spinel CuAl5S8
functional: full matrix elements in PBEsol, on HSE06's bands
remark: not converged
hole mobility from full matrix elements: 12 cm²/(V s)

Al5As3Se3 [Cm], carriers: holes
functional: full matrix elements in PBEsol, on HSE06's bands
hole mobility from full matrix elements: 9 cm²/(V s)

CsKAg2Te2 [P-3m1]
functional: full matrix elements in PBEsol, on HSE06's bands
hole mobility from full matrix elements: 240 cm²/(V s)